Calculated properties

Calculations on Zn2AuY3 [P4/mmm] with r²SCAN yield a D(E) averaged from about 0.4 eV below to about 0.4 eV above EF of 0.664 states/eV per atom. With PBEsol, we obtain for Mo(Ge) in Fe13Ge3 [Pm-3m] (on 1 of 6 sublattice sites) a substitutional energy of 0.6 eV. Calculations on Zn3PdBa4 [Pmm2] with r²SCAN yield a unit-cell parameter a of 4.722 angstrom, a cell length b of 4.764 angstrom and a cell length c of 12.32 angstrom. With r2SCAN+SOC, we obtain for VW2CN2 [P-6m2] a D(E) averaged from about 0.4 eV below to about 0.4 eV above EF of 0.336 states/eV per atom. With r²SCAN, we obtain for neutral V(Y) (site 1 of 3) in Al4PdY5 [P4/mmm] (calculated in a cell of 40 atoms) an average outward relaxation of the first-neighbor shell around the defect of -0.487 angstrom and a max. displacement of host atoms of 0.488 angstrom. With PBEsol, we obtain for Ru substituting for Ti in B11 TiAu [P4/nmm] (1 in 16) a substitutional energy of 1.2 eV. With HSE06, we obtain for GaAl5P5As [P1] a theoretical E_gap of 2.2 eV. With r2SCAN+SOC, we obtain for Sn(In) in InPd2Sb [P-6m2] (on 1 of 8 sublattice sites) (remark: doubtful: it includes the strain energy of another functional's geometry) a substitutional energy of 0.0 eV. Calculations on Cu3ZnMg2Sr2Si4 [Cm] with PBEsol yield a formation energy of -0.3 eV/atom. With PBEsol, we obtain for neutral V(H) in CsB3H3 [Fm-3m] (calculated in a cell of 28 atoms) a M_tot per cell of 0.999 μB and a largest local spin magnetic moment μ_spin of 0.352 μB. With PBEsol+DMFT, we obtain for Cd(Ni) in wolframite-type nickel(II) molybdate (on 1 of 4 sublattice sites) (remark: not the ground state) a largest screened d-shell local moment in the paramagnetic phase of 1.837 μB and a maximum equal-time d-shell moment of 1.887 μB. With HSE06, we obtain for IrTa [I4_1/amd] a D(E) averaged from about 0.2 eV below to about 0.2 eV above EF of 0.385 states/eV per atom and a ⟨vF⟩ of 5.847 10⁵ m/s. With PBEsol+DMFT, we obtain for Al3NiTi2 [P6_3/mmc] a largest screened d-shell local moment in the paramagnetic phase of 0.423 μB, a maximum equal-time d-shell moment of 1.681 μB and a m*/m_band of 1.336. With r²SCAN, we obtain for Cr(Ti) in IrTiSi [Pnma] (on 1 of 8 sublattice sites) a unit-cell parameter a of 6.242 angstrom, a cell length b of 3.852 angstrom, a cell length c of 7.191 angstrom, a mean dopant–neighbour distance over the 11 closest atoms of 2.798 angstrom and a relative variation of the volume per atom of -0.319 %. With r²SCAN, we obtain for NiPd2CoFe4 [P4/mmm] a net magnetic moment μ of 1.8 Bohr magnetons per atom. Calculations on BiBa6K3Sb2O3 [C2/m] with HSE06 yield a formation energy of -1.6 eV/atom. With r2SCAN+SOC, we obtain for neutral V(Sb) (next to 1 Ga and 3 In) in Al3GaIn4Sb8 [R3m] (32 atoms per supercell, pure elements as reference) (remark: doubtful: it includes the strain energy of another functional's geometry) an energy of formation of 2.6 eV. With r2SCAN+D3(BJ)-ATM, we obtain for AlCu3 [P6_3/mmc] an average volume per atom of 12 Å³/atom. With r²SCAN, we obtain for Sc6S5 [C2/m] a bulk modulus of 96 GPa. With vdW-DF-C09, we obtain for a (001) slab of Ta2Ti3C4 [C2/m] (13.0 Å slab) (remark: doubtful: it includes the strain energy of another functional's geometry) a specific surface energy of 3.2 J m-2. Calculations on the (001) surface of V2TaNbO8 [Immm] (10.0 Å film) with r²SCAN yield a specific surface energy of 0.7 J m-2. With mBEEF, we obtain for HgAgRbTe2 [C2/m] a hole effective mass mh* harmonically averaged over directions of 0.203 mₑ. With r²SCAN, we obtain for Ga(Zn) (14-fold site) in Zn3FeY4 [P4/mmm] (on 1 of 12 sublattice sites) a substitutional energy of -1.0 eV. With HISS+SOC, we obtain for a freestanding sheet of Sn2ZrS6 [P-31m] (3-layer) a theoretical E_gap of 2.2 eV. With r2SCAN+rVV10, we obtain for Cu(Au) in InAuHf [P-6m2] (on 1 of 12 sublattice sites) (remark: doubtful) a D(E) averaged from about 0.4 eV below to about 0.4 eV above EF of 0.442 states/eV per atom. With MS-PBEl, we obtain for a (010) slab of Cd3PbSe2Te2 [Amm2] (15.1 Å slab) (remark: doubtful: it includes the strain energy of another functional's geometry) a specific surface energy of 0.1 J m-2. Calculations on a (100) slab of AlInPAs [Pmn2_1] (10.2 Å slab) with HSE06@PBE yield a theoretical E_gap of 1.7 eV. Calculations on a (100) slab of SnLaSe [P4/nmm] (4.2 Å slab) with r²SCAN yield a specific surface energy of 0.6 J m-2. Calculations on Ca3PBr2Cl [P4/mmm] with PET-OMAD-S (machine-learned potential) yield a Hill-averaged shear modulus GH of 26.78 GPa, a VRH-averaged elastic modulus E of 65.07 GPa, a maximum zone-centre phonon frequency ω_max of the modelled cell of 248.5 cm^-1, a mixing energy relative to Ca3PBr3 and Ca3PCl3 in the Pm-3m structure of 4.673 meV atom⁻¹, a Voigt-Reuss-Hill Poisson ratio ν_VRH of 0.215 and a polycrystalline longitudinal sound velocity of 4.927 km s⁻¹. With PBEsol, we obtain for the (110) surface of NbRh [Pmma] (7.8 Å film) a specific surface energy of 2.8 J m-2. Calculations on Ga(Sb) in Bi2Hf4SbP [P-3m1] (on 1 of 4 sublattice sites) with PBEsol (remark: doubtful) yield a substitutional energy of -0.1 eV. Calculations on In4AlP2Sb3 [Cm] with PBEsol yield a min. optical phonon freq. at Γ (imag. as negative) of 34.34 cm^-1.